DFT results

With PBEsol+DMFT, we obtain for WMoPt2Al4 (Pmmm) a long-time d-shell moment in the paramagnet (maximum over sites) of 0.283 μB, a max. instantaneous d moment of 1.732 μB and a quasiparticle mass enhancement factor m*/mb of 1.088.
Calculations on Hf1 O8 V3 (Immm) with PBEsol+DMFT yield a long-time d-shell moment in the paramagnet (maximum over sites) of 0.986 μB and a max. instantaneous d moment of 1.557 μB.
Calculations on S1 Ti2 (P6_3/mmc) with PBEsol+DMFT yield a long-time d-shell moment in the paramagnet (maximum over sites) of 0.115 μB, a max. instantaneous d moment of 1.616 μB and a quasiparticle mass enhancement factor m*/mb of 1.201.
With PBEsol+DMFT, we obtain for Al3 Cu1 Rh1 (I4mm) a long-time d-shell moment in the paramagnet (maximum over sites) of 0.035 μB, a max. instantaneous d moment of 1.078 μB and a quasiparticle mass enhancement factor m*/mb of 1.029.
With PBEsol+DMFT, we obtain for N2 Sc2 Ti1 (Immm) (with the lattice vectors of Sc2ZrN2) a long-time d-shell moment in the paramagnet (maximum over sites) of 0.236 μB, a max. instantaneous d moment of 1.503 μB and a quasiparticle mass enhancement factor m*/mb of 1.185.
Calculations on As1 Mn3 Sn1 (P-4m2) with PBEsol+DMFT yield a long-time d-shell moment in the paramagnet (maximum over sites) of 3.329 μB and a max. instantaneous d moment of 3.545 μB.
With PBEsol+DMFT, we obtain for TiPt2Al (Fm-3m) a long-time d-shell moment in the paramagnet (maximum over sites) of 0.165 μB, a max. instantaneous d moment of 1.542 μB and a quasiparticle mass enhancement factor m*/mb of 1.112.
Calculations on NbTaSi2C4 (P3m1) (-2.4% uniaxial strain along [11-20]) with PBEsol+DMFT yield a long-time d-shell moment in the paramagnet (maximum over sites) of 0.057 μB, a max. instantaneous d moment of 1.630 μB and a quasiparticle mass enhancement factor m*/mb of 1.029.
Calculations on C1 N1 Ti1 V1 (R3m) (under 2.5 GPa pressure) with PBEsol+DMFT yield a long-time d-shell moment in the paramagnet (maximum over sites) of 0.191 μB, a max. instantaneous d moment of 1.754 μB and a quasiparticle mass enhancement factor m*/mb of 1.251.
With PBEsol+DMFT, we obtain for La2 O5 Pd2 (P4_2/m) a long-time d-shell moment in the paramagnet (maximum over sites) of 0.000 μB and a max. instantaneous d moment of 0.872 μB.
Calculations on Sn2TiTe6 (P-3m1) with PBEsol+DMFT yield a long-time d-shell moment in the paramagnet (maximum over sites) of 0.156 μB, a max. instantaneous d moment of 1.523 μB and a quasiparticle mass enhancement factor m*/mb of 1.061.
With PBEsol+DMFT, we obtain for Ag2 Au1 Ni1 (R3m) a long-time d-shell moment in the paramagnet (maximum over sites) of 0.452 μB, a max. instantaneous d moment of 1.021 μB and a quasiparticle mass enhancement factor m*/mb of 2.543.